Calculated properties

AuVZr (space group #129) (at p = 2.5 GPa) was studied in HSE06 hybrid DFT, where its density of states within about 0.2 eV of the Fermi energy equals 0.698 states/eV per atom. Within r2SCAN meta-GGA, BaIn2 (space group Imma) (+1.5% biaxial strain in the (001) plane, other dimensions held) is found to have a density of states within about 0.2 eV of the Fermi energy of 0.193 states/eV per atom, a strain energy per atom of 3.607 meV/atom and an average in-plane stress (tensile positive) of 1.127 GPa. TiIr7 (space group Fm-3m) (-2% biaxial strain in the (001) plane) was studied in HISS+SOC, where its density of states within about 0.2 eV of the Fermi energy equals 0.593 states/eV per atom, its strain energy per atom equals 25.09 meV/atom and its average in-plane stress (tensile positive) equals -15.11 GPa. AlNiRh$_2$ (space group #123) was studied in r2SCAN meta-GGA, where its density of states within about 0.2 eV of the Fermi energy equals 0.911 states/eV per atom and its mean Fermi speed equals 2.840 10⁵ m/s. Within OFR2, ScRhPt2 (space group P4/mmm) (+2% uniaxial strain along [100]) is found to have a density of states within about 0.2 eV of the Fermi energy of 0.841 states/eV per atom, a mean Fermi speed of 4.211 10⁵ m/s, a strain energy per atom of 3.986 meV/atom and an axial stress under uniaxial loading (tensile positive) of 4.323 GPa. Ag$_2$CuIn (space group #139) was studied in r2SCAN meta-GGA, where its density of states within about 0.2 eV of the Fermi energy equals 0.291 states/eV per atom, its direction-averaged ω$_p$ equals 8.699 eV, its ab-plane unscreened plasma frequency equals 8.727 eV, its c-axis Drude plasma frequency equals 8.644 eV, its direction-averaged resistivity scaling figure of merit (ρ$_{0λ}$) equals 8.786 10⁻¹⁶ Ω m² and its in-plane ρλ product equals 8.667 10⁻¹⁶ Ω m². Within r2SCAN meta-GGA, IrMoNbRu (space group #47) (using the NbRuIrCo cell parameters) is found to have a density of states within about 0.2 eV of the Fermi energy of 0.879 states/eV per atom, a mean Fermi speed of 6.093 10⁵ m/s, a direction-averaged ω$_p$ of 8.877 eV and a direction-averaged resistivity scaling figure of merit (ρ$_{0λ}$) of 4.529 10⁻¹⁶ Ω m². Within optB88-vdW, MoNNb (space group #129) is found to have a density of states within about 0.2 eV of the Fermi energy of 0.321 states/eV per atom. Within HSE06 hybrid DFT, Os2O5 (space group C2/m) is found to have a density of states within about 0.2 eV of the Fermi energy of 0.152 states/eV per atom. Se$_4$Sn$_2$Te$_2$V (space group #12) (using the VPt$_2$Se$_4$Te$_2$ cell parameters) was studied in DFT-LDA, where its density of states within about 0.2 eV of the Fermi energy equals 0.657 states/eV per atom, its spin polarization near E$_F$ equals 1.67 % and its maximum atom-resolved spin moment equals 0.609 μ_B. Se$_2$TaTe$_2$Zr (space group #156) was studied in HSE06 hybrid DFT, where its density of states within about 0.2 eV of the Fermi energy equals 0.414 states/eV per atom. BNi$_2$ (space group #140) was studied in HSE03, where its density of states within about 0.2 eV of the Fermi energy equals 0.409 states/eV per atom. Within HSE06 hybrid DFT, Au$_2$CaSrZn (space group #44) (uniaxial ε_[001] = +2%, ε$_⊥$ = 0) is found to have a density of states within about 0.2 eV of the Fermi energy of 0.369 states/eV per atom, a strain energy per atom of 2.323 meV/atom and an axial stress under uniaxial loading (tensile positive) of 1.472 GPa. Within r2SCAN meta-GGA, AlCuY (space group #189) is found to have a density of states within about 0.2 eV of the Fermi energy of 0.468 states/eV per atom. Hf$_3$InTi$_2$ (space group #65) (at p = 3 GPa) was studied in BLYP, where its density of states within about 0.2 eV of the Fermi energy equals 1.256 states/eV per atom. CSi$_5$ (space group #119) (at p = 10 GPa) was studied in PBEsol+D3(BJ), where its density of states within about 0.2 eV of the Fermi energy equals 0.072 states/eV per atom. AlLu$_3$N (space group #221) was studied in LAK, where its density of states within about 0.2 eV of the Fermi energy equals 0.371 states/eV per atom. Within HSE12s, Au$_2$CdSc (space group #225) is found to have a density of states within about 0.2 eV of the Fermi energy of 0.412 states/eV per atom and a mean Fermi speed of 8.801 10⁵ m/s. CsCl-type InRh (-3% (001) biaxial strain, out-of-plane dimension fixed) was studied in r2SCAN meta-GGA, where its density of states within about 0.2 eV of the Fermi energy equals 0.401 states/eV per atom, its mean Fermi speed equals 5.471 10⁵ m/s, its strain energy per atom equals 33.17 meV/atom and its average in-plane stress (tensile positive) equals -11.88 GPa. Within DFT (PBEsol), CuGaMgY (space group #216) is found to have a density of states within about 0.2 eV of the Fermi energy of 0.344 states/eV per atom, a mean Fermi speed of 7.384 10⁵ m/s, a Hill-averaged shear modulus G$_H$ of 37.26 GPa, a Young's modulus (Voigt–Reuss–Hill average) of 95.66 GPa, a c$_{11}$ of 106.7 GPa and a c$_{12}$ of 57.10 GPa. C$_5$Nb$_2$TiW$_2$ (space group #156) was studied in r2SCAN meta-GGA, where its density of states within about 0.2 eV of the Fermi energy equals 0.441 states/eV per atom. Within rev-vdW-DF2, La2Pd2GeAs (space group P-6m2) (at 2 GPa) is found to have a density of states within about 0.2 eV of the Fermi energy of 0.590 states/eV per atom. Within SCAN+rVV10, MoS$_6$V$_2$ (space group #148) (under uniaxial strain of +2.4% in the [11$\bar{2}$0] direction) is found to have a density of states within about 0.2 eV of the Fermi energy of 0.598 states/eV per atom, a strain energy per atom of 4.536 meV/atom and an axial stress under uniaxial loading (tensile positive) of 3.614 GPa. HfTiZr$_2$ (space group #123) was studied in HISS+SOC, where its density of states within about 0.2 eV of the Fermi energy equals 1.151 states/eV per atom and its mean Fermi speed equals 4.118 10⁵ m/s. CoSn$_2$ (space group #140) (uniaxial ε_[110] = +3%, ε$_⊥$ = 0) was studied in SG4, where its density of states within about 0.2 eV of the Fermi energy equals 0.500 states/eV per atom, its strain energy per atom equals 10.41 meV/atom and its axial stress under uniaxial loading (tensile positive) equals 6.130 GPa. Within HSE06 hybrid DFT, Fe2P-type GePd$_2$ is found to have a density of states within about 0.2 eV of the Fermi energy of 0.169 states/eV per atom. Al$_2$GaP$_3$ (space group #71) was studied in DFT (PBEsol), where its density of states within about 0.2 eV of the Fermi energy equals 0.430 states/eV per atom. Within DFT-LDA, CNNbTa (space group #25) is found to have a density of states within about 0.2 eV of the Fermi energy of 0.501 states/eV per atom and a mean Fermi speed of 3.936 10⁵ m/s. Within DFT (PBEsol), Ga$_2$Zr (space group #63) is found to have a density of states within about 0.2 eV of the Fermi energy of 0.605 states/eV per atom. Within DFT (PBEsol), As$_2$CaCu$_4$ (space group #166) (+4.5% shear deformation between [0001] and [1$\bar{1}$00]) is found to have a density of states within about 0.2 eV of the Fermi energy of 0.218 states/eV per atom, a strain energy per atom of 2.638 meV/atom and a τ$_{shear}$ of 1.184 GPa. Within MS0, B$_4$ScTi (space group #71) is found to have a density of states within about 0.2 eV of the Fermi energy of 0.216 states/eV per atom. CuGeTi (space group #139) was studied in TM, where its density of states within about 0.2 eV of the Fermi energy equals 0.359 states/eV per atom.